Calculated properties

amorphous Ga-Zn oxide (Ga:Zn = 1:1), Zn atom (bonded to 4 O at 1.95 to 2.11 Å), defect-free, quenched sample 6 by r²SCAN (remark: such values missed their lab check; a learned potential made the glass) → ⁶⁷Zn quadrupolar coupling constant C_Q 35.1 MHz, ηQ 0.08
D1a Ni4W, single-crystalline, specularity parameter p = 0, average over crystal orientations by RPBE + a Boltzmann size-effect model (remark: not checked against measurements; its bulk resistivity comes from a calculation that missed its lab check) → film resistivity ρ at t = 5 nm, T = 295 K 44.6 μΩ·cm, film resistivity ρ at t = 10 nm, T = 295 K 37.6 μΩ·cm, film resistivity ρ at t = 20 nm, T = 295 K 34.1 μΩ·cm, film resistivity ρ at t = 50 nm, T = 295 K 32.1 μΩ·cm
hydroxylated α-cristobalite SiO2(101) (single silanols, 4.9 OH/nm²), O atom (in C2H6O2Sb; bonded to C and Sb; accepting an H bond from O) of the adsorbed product of the step O-Sb(OEt)2* + H2O → O-Sb(OH)(OEt)* + EtOH (earlier: Sb(OEt)3 binds at O-H and loses OEt as EtOH), surface coverage 0.61 nm⁻² by r²SCAN+rVV10 (remark: the product may have lower forms) → bond distance R(O–C) 1.44 Å, bond distance R(O–Sb) 1.96 Å, H-bond distance as acceptor, measured to the H on the donor O 1.81 Å, height above the topmost non-hydrogen atom of the adsorbate-free surface 1.4 Å
zinc blende silicon carbide, Cu at the Si position, net spin moment: 2 μB for charge -1, 1 μB for charge -2 by r²SCAN (remark: the spin is unsure; such values missed their lab check) → Franck–Condon relaxation energy in charge state -1 after a vertical transition from charge state -2 0.24 eV, Huang-Rhys parameter for charge state -1, from the relaxed geometry of charge state -2 4.0, effective phonon frequency ħΩ for charge state -1 in the -1/-2 configuration coordinate diagram 48 meV, Franck–Condon relaxation energy in charge state -2 after a vertical transition from charge state -1 0.24 eV, Huang-Rhys parameter for charge state -2, from the relaxed geometry of charge state -1 3.9, effective phonon frequency ħΩ for charge state -2 in the -1/-2 configuration coordinate diagram 49 meV
corundum (alumina), Ni interstitial defect, net spin moment: 0 μB for charge 0, 1 μB for charge -1 by HISS + one-dimensional multiphonon theory with HSE06 coupling (remark: one charge is never the lowest (negative U); from an extrapolated curve; such values missed their lab check badly, and real capture can be far faster) → electron capture cross section by direct multiphonon emission at 300 K for the defect in charge state 0 2.7e-17 cm²
a free-standing (011) film of 8 cation layers cut from polar orthorhombic (Pca21) HfO2, polar axis c, 1×2 cell, with 1 × (O²⁻ added on the positive face and O²⁻ taken off on the negative face) per 74 Å² cell by one-shot HSE06 on r²SCAN+rVV10 orbitals and geometries (remark: not checked against measurements; the bare film is only metastable) → total-energy difference from the pristine slab per charge pair introduced at the surfaces (negative = stabilizing) -1.267 eV, shift in bulk-based ionization potential from the bare-slab value (averaged over both surfaces) 0.19 eV
W (tungsten) in Pm-3n, Au diffusion by exchange with a vacancy, substituting for W, as a complex with a vacant W site by RPBE on r²SCAN geometries (remark: the same calculation in r2SCAN missed its lab check on differences between solutes) → activation energy for diffusion including vacancy formation, thermal equilibrium vacancies 6.20 eV, Q at fixed vacancy concentration 2.74 eV
the reaction Hf(NH3)CpCl3* → Hf(NH2)CpCl3* + H* on Hf/N-terminated HfN(100) by r²SCAN+rVV10//rev-vdW-DF2 (remark: this method puts whole depositions too far uphill; an adsorbate's ring lies on the surface, and has nearly left its metal) → energy change of the surface reaction, each species adsorbed on its own -0.75 eV
thermal atomic layer deposition of Mo on Mo(111) from MoOCl4 and Al(CH3)3, with MoOCl4 dosed first, doses: 10 Pa for 2 s then 100 Pa for 10 s, with 5 s purges by a mean-field microkinetic model on rev-vdW-DF2 (worse than guessing on published processes) (remark: this model missed its lab check; a real surface may go on oxidising; saturation is unsure, as dense layers rebuild the surface; no growth of Mo, with solid C favoured; that may be false, as this functional puts deposition too far uphill) → net Mo atom uptake per ALD cycle at 100 °C 0.00 atoms/nm², net Mo atom uptake per ALD cycle at 200 °C 0.00 atoms/nm², net Mo atom uptake per ALD cycle at 300 °C 0.00 atoms/nm², net Mo atom uptake per ALD cycle at 400 °C 0.00 atoms/nm²
amorphous InGaZnO4 of low density (5.24 g/cm³), mean spectrum of 64 random O atoms, defect-free, 1 eV broadening, energy scale calibrated to ZnO's measured peak by r²SCAN with a full core hole (remark: such values missed their lab check; a learned potential made the glass) → oxygen K-edge photoabsorption onset (defined by σ reaching 0.25 Mb) 532.01 eV, centre of gravity of the oxygen K-edge X-ray absorption spectrum over 528–548 eV 538.52 eV, O K-edge XAS peak position (only peak) 534.4 eV
gaseous YCl2(NiPr2), name: dichloro(diisopropylamido)yttrium by ωB97M-V without VV10//ωB97X-D3(BJ) → μ_tot 4.30 D
SiO2 on the polar faces of 4H-SiC (model 3), O atom (bonded to 2 Si at 1.64 to 1.66 Å with an angle of 135°; 2.6 Å from the defect's centre; 1.7 Å into the amorphous SiO2 from the interface at the C face (000-1) of 4H-SiC) at an O vacancy (charge 0; 1.7 Å into the amorphous SiO2 from the interface at the C face (000-1) of 4H-SiC) in a stack by r²SCAN ΔSCF on HSE06 geometries (remark: atoms' shifts narrowly missed their lab check; one small model of the interface) → O 1s chemical shift relative to the same atom in the absence of the defect -0.33 eV
diffusion of the pair of substitutional P and a vacancy on Al sites along the Σ3 (112)[1-10] symmetric tilt grain boundary in CsCl-type RhAl by r²SCAN (remark: not checked against measurements) → energy of the defect at the boundary minus that of the same defect in bulk RhAl -0.48 eV
tetragonal strontium titanate in I4/mcm, Tc at the Ti position, charge -1, spin 1, about C2h symmetry, nucleus: Ti with 6 O at 1.87 to 2.00 Å, 3.88 Å from the atom with the most spin, mean of 2 alike by PBEsol on HSE06 geometries (remark: hardly checked against measurements for such a metal; some of the distortion may be the host's own) → isotropic hyperfine parameter a for ⁴⁷Ti 0.46 MHz, dipolar hyperfine constant T for ⁴⁷Ti (A∥ = a_iso + 2T) -0.35 MHz
BN (boron nitride) in F-43m, vanadium at the B position, charge -1, spin 3/2, about C3v symmetry, nucleus: N with 3 B at 1.50 Å and 1 V at 1.85 Å, 1.85 Å from the atom with the most spin by r²SCAN on HSE06 geometries → ¹⁴N nuclear quadrupole coupling constant -3.30 MHz, Voronoi spin population of the atom 0.049 electrons
chd adsorbed on Ru(0001) precovered with 5.9 CH3 per nm², 1.02 nm² cell, chd: 1,3-cyclohexadiene by rev-vdW-DF2 (remark: this method missed its lab check on clean surfaces) → adsorption energy E_ads (negative = bound) -1.27 eV, change in adsorption energy relative to the clean surface (positive = weaker binding) 1.21 eV
reaction Ru(C6H6)(chd)* → Ru(chd)* + C6H6* on Al-terminated RuAl(100) precovered with 1.9 CH3CH(CH2)CH3 per nm², 1.61 nm² cell, chd: 1,3-cyclohexadiene by harmonic transition-state theory on r²SCAN+rVV10//rev-vdW-DF2 (remark: the same calculation in rev-vdW-DF2 missed its lab check on clean surfaces' barriers; only an estimate, as no saddle converged; may be too fast, as any rise to the separated fragments isn't counted) → 200 °C forward rate constant, log10(k/s⁻¹) -0.9, 300 °C forward rate constant, log10(k/s⁻¹) 1.7, 400 °C forward rate constant, log10(k/s⁻¹) 3.5, log10 γ (reaction probability per gas-phase collision with the surface, no blocking by the layer, 300 °C) -10.6
silicon-I, B–Pt defect pair (B_Si–Pt_Si), net spin moment: 0 μB for charge +1, 1 μB for charge 0 by HISS (remark: from an extrapolated curve; such barriers missed their lab check, and real ones can be far lower) → classical electron trapping barrier from configuration-coordinate potential energy curves, defect charge +1 before capture 1.82 eV
wurtzite gallium nitride in P6_3mc, Ca–P defect pair (Ca_Ga–P_N), total magnetic moment 0 μB for q = +3 and 1 μB for q = +2, metastable configuration at q = +3 by r²SCAN (remark: it has rearranged away from the named sites; one charge is never the lowest (negative U); the same atoms are lower as another defect; one charge would lose its carrier to a band; such values missed their lab check) → Franck–Condon relaxation energy in charge state +3 after a vertical transition from charge state +2 0.40 eV, Huang-Rhys parameter for charge state +3, from the relaxed geometry of charge state +2 12, effective phonon frequency ħΩ for charge state +3 in the +3/+2 configuration coordinate diagram 25 meV, Franck–Condon relaxation energy in charge state +2 after a vertical transition from charge state +3 0.47 eV, Huang-Rhys parameter for charge state +2, from the relaxed geometry of charge state +3 14, effective phonon frequency ħΩ for charge state +2 in the +3/+2 configuration coordinate diagram 26 meV
the reaction AlCl3* → AlCl2* + Cl* on Al/Ni-terminated NiAl(110) precovered with 2.4 acac per nm², 1.64 nm² cell, acac: acetylacetonate by harmonic transition-state theory on optB88-vdW//rev-vdW-DF2 (remark: the same calculation in rev-vdW-DF2 missed its lab check on clean surfaces' barriers; the saddle has no imaginary mode on a rigid slab; may be too fast, as any rise to the separated fragments isn't counted) → 200 °C forward rate constant, log10(k/s⁻¹) 9.4, 300 °C forward rate constant, log10(k/s⁻¹) 9.9, 400 °C forward rate constant, log10(k/s⁻¹) 10.2, log10 γ (reaction probability per gas-phase collision with the surface, no blocking by the layer, 300 °C) 0.0
zinc blende gallium arsenide in F-43m, vacancy–H defect pair (V_As–H_i), charge +2, C3v symmetry, local vibrational mode: the 2nd highest of 2, a bend or wag of H across its bond to Ga, 2-fold degenerate by PBEsol at r²SCAN's lattice → harmonic wavenumber for a supercell of 64 lattice sites with single-k-point sampling 442 cm^-1
Sb in place of one Si atom 0.5 Å below the Si/Ti-terminated C54-TiSi2(131) surface, axes a < b < c by r²SCAN+rVV10 on rescaled rev-vdW-DF2 geometries (remark: the same calculation in rev-vdW-DF2 missed its lab check on pure metals) → substitution energy of Sb for Si (Sb referenced to gas-phase SbH3 minus 3/2 H2, Si to solid Si) -1.30 eV, energy of the impurity at this site relative to the same kind of site 4.6 Å deep (negative means more stable here) -1.00 eV
gaseous InMe(SMe), name: (methanethiolato)(methyl)indium by binary-encounter-Bethe (BEB) theory on G0W0 levels//ωB97X-D3(BJ) (remark: not checked against measurements) → electron-impact ionization rate constant (Maxwellian EEDF, Te = 2 eV) 1e-15 m³/s, electron-impact ionization rate constant (Maxwellian EEDF, Te = 3 eV) 6.1e-15 m³/s, electron-impact ionization rate constant (Maxwellian EEDF, Te = 5 eV) 3e-14 m³/s, electron-impact ionization rate constant (Maxwellian EEDF, Te = 10 eV) 1.3e-13 m³/s
rutile TiO2 in P42/mnm, F on O's site next to F on O's site, charge 0, spin 1, about C2 symmetry, nucleus: O with 3 Ti at 1.87 to 2.03 Å, 2.03 Å from the atom with the most spin, mean of 2 alike by PBEsol on HSE06 geometries (remark: the sign means little, as η is near 1) → nuclear quadrupole coupling constant of ¹⁷O 0.93 MHz